Simulation summary

Crystal	System	Method	Remark	In 3d core-level binding energy shift relative to the In average in the defect-free film [eV]
InGaZnO₄ in a low-density amorphous state at 4.75 g/cm³	In atom (with a share of the trapped electrons; neighbours O at 2.06, 2.13 and 2.22 Å; nearest metal Zn at 2.92 Å; 5.11 Å from the defect) at interstitial H (charge -1; as a hydroxyl; nearest metals Zn at 2.3 Å, In at 2.6 Å, In at 2.7 Å, In at 2.8 Å and Ga at 2.9 Å)	HSE06 ΔSCF on r2SCAN geometries	not checked against measurements; a learned potential made the glass; metals trap two of the electrons, and in HSE06 such forms are almost never as stable as charge +1; includes a lasting rearrangement of the glass; without the cell's charged background, about 0.2 eV higher per unit of positive charge	-0.53